{"compound": "gas-phase dissociation Y(SiH3)3⁺ (rearranged) → Y(SiH3)2 + SiH3⁺", "method": "ωB97M-V//ωB97X-D3(BJ)", "remark": "not checked against measurements", "0 K dissociation energy [eV]": 4.00}
{"compound": "Ca2 Mg1 Pt2", "space_group": "Immm, #71", "system": "r2SCAN-relaxed structure, a < b < c", "method": "DFT (PBEsol)", "ρλ along the a axis at constant λ [×10⁻¹⁶ Ω m²]": 13.3, "ρ₀λ product along b (constant mean free path approximation) [×10⁻¹⁶ Ω m²]": 12.9, "ρ₀λ product along c (constant mean free path approximation) [×10⁻¹⁶ Ω m²]": 20.3, "ρλ (constant λ, from direction-averaged σ) [×10⁻¹⁶ Ω m²]": 14.9}